When the reaction Sc(MeCp)2* → Sc(cyclo[C(CH2)CHCHCHCH])(MeCp)* + H* on Sc/Si-terminated ScSi(010) (axes c < a < b) is calculated with RPBE//rev-vdW-DF2 (remark: the barrier may be too low, as DFT didn't follow the whole path), the reaction barrier measured from the adsorbed reactant is 1.21 eV.

When the reaction Ti(N(CH3)2)Cl2* → Ti(N(CH3)2)Cl* + Cl* on Al-terminated γ-TiAl(110) is calculated with r2SCAN+rVV10//rev-vdW-DF2 (remark: the same calculation in rev-vdW-DF2 missed its lab check; the energy of spin polarization is rev-vdW-DF2's; the slab's lower magnetic state isn't used), the reaction barrier measured from the adsorbed reactant is 0.59 eV.

When the decomposition of adsorbed SiBr3 to adsorbed SiBr2 and adsorbed Br on the silicon-terminated (10-11) face of hexagonal MoSi2 is calculated with rev-vdW-DF2 (remark: this method missed its lab check; the surface itself rearranges), the reaction barrier measured from the adsorbed reactant is 0.12 eV.

When the H-transfer step from adsorbed CCHOH to the Ir(111) surface, CCHOH* → CCHO* + H* is calculated with RPBE//rev-vdW-DF2, the reaction barrier measured from the adsorbed reactant is 0.53 eV.

We ran RPBE//rev-vdW-DF2 on CH3CHCH(ads) → CH3CCH(ads) + H(ads) on ε-TaN(10-11) (N termination) and found that its reaction barrier measured from the adsorbed reactant is 0.29 eV.

We ran rev-vdW-DF2 on the H-transfer step from adsorbed CCHO to the Ru(10-15) surface, CCHO* → CCO* + H* (remark: this method missed its lab check) and found that its reaction barrier measured from the adsorbed reactant is 0.79 eV.

When the dissociation of adsorbed MoO2Cl2 into adsorbed MoO2Cl and Cl on NH-precovered Mo(110) (7.1 NH per nm²) (supercell area of 1.12 nm²) is calculated with optB88-vdW//rev-vdW-DF2 (remark: the same calculation in rev-vdW-DF2 missed its lab check on clean surfaces' barriers; the layer rearranges into a higher form than its reference, and a lower one may exist; an adsorbed state may be short-lived; it may split as it lands; the layer has a lower arrangement that the search missed; the search may have missed a lower arrangement of the layer), the reaction barrier measured from the adsorbed reactant is 0.26 eV.

We ran rev-vdW-DF2 on H2O_ad → OH_ad + H_ad on IrSi (011) (Si-terminated, axes b < a < c) (remark: this method missed its lab check) and found that its reaction barrier measured from the adsorbed reactant is 0.21 eV and its apparent activation barrier, referenced to the gas-phase reactant is -0.51 eV.

When the reaction CHOH* → COH* + H* on Al/Sc-terminated Al3Sc(111) is calculated with r2SCAN+rVV10//rev-vdW-DF2 (remark: the same calculation in rev-vdW-DF2 missed its lab check), the reaction barrier measured from the adsorbed reactant is 1.48 eV.

When the elementary step SiCl2* + * → SiCl* + Cl* on Mo3Si(110) with Si termination is calculated with r2SCAN+rVV10//rev-vdW-DF2 (remark: the same calculation in rev-vdW-DF2 missed its lab check), the reaction barrier measured from the adsorbed reactant is 0.46 eV and the apparent activation barrier, referenced to the gas-phase reactant is -2.21 eV.

We ran rev-vdW-DF2 on the reaction CH3NH2* → CH3NH* + H* on Ru/Si-terminated CsCl-type RuSi(110) (remark: this method missed its lab check) and found that its reaction barrier measured from the adsorbed reactant is 1.31 eV and its apparent activation barrier, referenced to the gas-phase reactant is 0.14 eV.

When the reaction SiCl2I* → SiCl2* + I* on Ni-terminated δ-Ni2Si(100) (axes b < a < c) is calculated with r2SCAN+rVV10//rev-vdW-DF2 (remark: the same calculation in rev-vdW-DF2 missed its lab check; a bond is so stretched that an adsorbate may be little more than its pieces), the reaction barrier measured from the adsorbed reactant is 0.29 eV.

When the reaction H2* → 2 H* on Si-terminated MnP-type RhSi(011) (axes b < a < c) is calculated with rev-vdW-DF2 (remark: this method missed its lab check; DFT didn't follow the whole path), the reaction barrier measured from the adsorbed reactant is 0.21 eV and the apparent activation barrier, referenced to the gas-phase reactant is 0.16 eV.

When the decomposition of chemisorbed or physisorbed H2O to surface-bound OH and H on Al/Co-terminated CoAl(110) is calculated with RPBE//rev-vdW-DF2, the reaction barrier measured from the adsorbed reactant is 0.61 eV and the apparent activation barrier, referenced to the gas-phase reactant is 0.49 eV.

When the reaction Ru(dmbd)(CO)3* → Ru(CO)3* + dmbd* on Al-terminated RuAl(100) (dmbd: 2,3-dimethylbutadiene) is calculated with RPBE//rev-vdW-DF2 (remark: DFT didn't follow the whole path; the reactant is unbound in this method, so this means little), the reaction barrier measured from the adsorbed reactant is 0.30 eV.

We ran r2SCAN+rVV10//rev-vdW-DF2 on the decomposition of chemisorbed or physisorbed CH3CH2CH2 to surface-bound CH3CHCH2 and H on N/Ti-terminated TiN(100) (remark: the same calculation in rev-vdW-DF2 missed its lab check) and found that its reaction barrier measured from the adsorbed reactant is 1.20 eV.

We ran rev-vdW-DF2 on the H-transfer step from adsorbed CH2C(CH)OH to the Ni(111) surface, CH2C(CH)OH* → CHC(CH)OH* + H* (remark: this method missed its lab check) and found that its reaction barrier measured from the adsorbed reactant is 0.48 eV.

We ran RPBE//rev-vdW-DF2 on the reaction CH2NH* → CH2* + NH* on Si-terminated TiSi(210) (axes b < c < a) and found that its reaction barrier measured from the adsorbed reactant is 1.02 eV and its apparent activation barrier, referenced to the gas-phase reactant is 0.25 eV.

When the surface reaction COOH(ads) → CO2(ads) + H(ads) on the Mo/N-terminated (001) plane of β-Mo2N is calculated with r2SCAN+rVV10//rev-vdW-DF2 (remark: the same calculation in rev-vdW-DF2 missed its lab check), the reaction barrier measured from the adsorbed reactant is 0.88 eV.

When Hf(NH3)Cl2(a) → HfCl2(a) + NH3(a), HfN(100), Hf/N termination is calculated with RPBE//rev-vdW-DF2 (remark: the program warned about an electronic state), the reaction barrier measured from the adsorbed reactant is 0.88 eV.

When the reaction CH3C* → CH3* + C* on Si/Ti-terminated C54-TiSi2(131) (axes a < b < c) is calculated with optB88-vdW//rev-vdW-DF2 (remark: the same calculation in rev-vdW-DF2 missed its lab check; the surface itself rearranges), the reaction barrier measured from the adsorbed reactant is 1.35 eV.

When Al(CH3)3Cl* → Al(CH3)2Cl* + CH3* on Rh(111) is calculated with optB88-vdW//rev-vdW-DF2 (remark: the same calculation in rev-vdW-DF2 missed its lab check; a pose with a barely broken bond is lower; an earlier saddle may be higher), the reaction barrier measured from the adsorbed reactant is 0.06 eV.

When the reaction Al(CH3CH(CH2)CH3)2(CH2CHCH2)* → Al(CH3CH(CH2)CH3)2* + CH2CHCH2* on Al/Ni-terminated NiAl(110) is calculated with rev-vdW-DF2 (remark: this method missed its lab check), the reaction barrier measured from the adsorbed reactant is 0.13 eV and the apparent activation barrier, referenced to the gas-phase reactant is -1.47 eV.

We ran optB88-vdW//rev-vdW-DF2 on C2H5(a) → CH3CH(a) + H(a) on the Al-terminated (001) face of θ-CuAl2 (remark: the same calculation in rev-vdW-DF2 missed its lab check) and found that its reaction barrier measured from the adsorbed reactant is 1.52 eV.